* C (space group Fd-3m, No. 227), lithium interstitial defect (Liᵢ), net charge -1 e: HSE06 (remark: from a small supercell, whose images affect the defect strongly) Li–C distance (6th to 7th nearest C atoms) 1.81 Å, radial spring constant between lithium and the 6th to 7th closest carbon atoms 7.5 eV/Å², Li–C distance (8th to 9th nearest C atoms) 1.88 Å, radial spring constant between lithium and the 8th to 9th closest carbon atoms 5.0 eV/Å²